Within PET-OMat-S (machine-learned potential), Pt3Zn3Sn2 (Pm) (+1.2% shear strain between [010] and [100]) is found to have an energy relative to the unstrained cell of 0.413 meV/atom and a shear stress of 0.586 GPa.
LaLuTaNbO8 (#3) (biaxially strained by +2% in the (010) plane) was studied in MACE-MPA-0 (machine-learned potential), where its energy relative to the unstrained cell equals 8.763 meV/atom and its mean in-plane stress, positive in tension equals 5.204 GPa.